Calculated properties

| Compound | Symmetry | System | Theory | E$_{f}$ [eV] |
|---|---|---|---|---|
| Na2MgAlF7 | Imma | neutral F vacancy (next to 1 Al and 1 Mg), 44-atom cell, from the pure elements | HSE | 6.9 |